Simulation summary

We ran r2SCAN+rVV10 on a free-standing (101) film of 3 cation layers cut from tetragonal (P42/nmc) HfO2 (indexed on a 3.6 × 3.6 × 5.2 Å cell, with 4 × (O replaced by 2 F) on each face per 45 Å² cell) (remark: not checked against measurements; it may have no barrier to the lower form; only metastable) and found that its distance between cation planes 1 and 2, counting inward from the surface (average of top and bottom faces) is 2.958 angstrom.
We ran r2SCAN+rVV10 on a free-standing (011) slab of polar orthorhombic (Pca21) Hf0.5Zr0.5O2 with 8 cation layers (c-axis polarization, alternating hafnium and zirconium planes, NH3 uptake of 1 per 37 Å² per side) (remark: not checked against measurements; it may have no barrier to the lower form; only metastable) and found that its interplanar spacing of cation planes 1 and 2, indexed from the surface the polarization points toward is 1.440 angstrom, its interplanar spacing of cation planes 2 and 3, indexed from the surface the polarization points toward is 1.991 angstrom, its interplanar spacing of cation planes 3 and 4, indexed from the surface the polarization points toward is 1.709 angstrom, its interplanar spacing of cation planes 4 and 5, indexed from the surface the polarization points toward is 1.908 angstrom, its interplanar spacing of cation planes 5 and 6, indexed from the surface the polarization points toward is 1.669 angstrom and its interplanar spacing of cation planes 6 and 7, indexed from the surface the polarization points toward is 1.938 angstrom.